First-principles data

Formula; Case; Theory; Shortest bond length Ti-N [Å]; Longest bond length Ti-N [Å]; Bond length Ti-N (to the adsorbate) [Å]
bare TiN(100); "surface Ti atom (bonded to 5 N, and to N of the adsorbate; 0.1 Å below the adsorbate-free surface's top heavy atom) beside intact adsorbed BuNH2, coverage 0.86 per nm²"; r²SCAN+rVV10; 2.08; 2.14; 2.31